Calculated properties

With HSE06, we obtain for tetragonal AlOs4TaTiSi (#123) (temperature: 300) a lattice thermal conductivity in its best direction at 300 K by the Boltzmann equation in HSE06 of 21.38 W/(m K), a mean lattice thermal conductivity with one isotope of each element at 300 K by the Boltzmann equation in HSE06 of 21.55 W/(m K), a share of the heat-carrying phonons' scattering that is by four-phonon collisions at 300 K by the Boltzmann equation in HSE06 of 3.8 %, a free path beyond which half of the heat is carried at 300 K by the Boltzmann equation in HSE06 of 51.7 nm, a lattice thermal conductivity along a at 300 K by the Boltzmann equation in HSE06 of 21.38 W/(m K) and a lattice thermal conductivity along b at 300 K by the Boltzmann equation in HSE06 of 21.38 W/(m K).

Calculations on La4O4Se2S (Amm2) with HSE06 yield a lattice thermal conductivity in its best direction at 300 K by the Boltzmann equation in HSE06 of 5.19 W/(m K).

With HSE06, we obtain for monoclinic BiLiTe2O8 (#15) (temperature: 300) a lattice thermal conductivity in its best direction at 300 K by the Boltzmann equation in HSE06 of 3.88 W/(m K), a mean lattice thermal conductivity with one isotope of each element at 300 K by the Boltzmann equation in HSE06 of 2.51 W/(m K), a share of the heat-carrying phonons' scattering that is by four-phonon collisions at 300 K by the Boltzmann equation in HSE06 of 11.3 %, a free path beyond which half of the heat is carried at 300 K by the Boltzmann equation in HSE06 of 8.9 nm, a lattice thermal conductivity along a at 300 K by the Boltzmann equation in HSE06 of 1.03 W/(m K) and a lattice thermal conductivity along b at 300 K by the Boltzmann equation in HSE06 of 2.79 W/(m K).

Calculations on BeAl2Ta2O9 (R-3c) (temperature: 300) with HSE06 yield a lattice thermal conductivity in its best direction at 300 K by the Boltzmann equation in HSE06 of 13.76 W/(m K), a mean lattice thermal conductivity with one isotope of each element at 300 K by the Boltzmann equation in HSE06 of 13.22 W/(m K), a share of the heat-carrying phonons' scattering that is by four-phonon collisions at 300 K by the Boltzmann equation in HSE06 of 2.8 %, a free path beyond which half of the heat is carried at 300 K by the Boltzmann equation in HSE06 of 94.9 nm, a lattice thermal conductivity along a at 300 K by the Boltzmann equation in HSE06 of 12.94 W/(m K) and a lattice thermal conductivity along b at 300 K by the Boltzmann equation in HSE06 of 12.94 W/(m K).